DFT results

With PBE, we obtain for Sc6InSnC2 in Fm-3m a max. Γ phonon freq. (computed cell) of 514.1 1/cm and a mixing enthalpy with respect to Pm-3m Sc₃SnC and Pm-3m Sc₃InC of -11.23 meV/atom.